{"compound": "cubic Nb2Fe21C6", "space_group": "#225", "method": "PBE", "V/N [Å3/atom]": 10.1}
{"compound": "hexagonal W2Mo5N7", "space_group": "#187", "method": "PET-OMat-S (machine-learned potential)", "V/N [Å3/atom]": 10.2}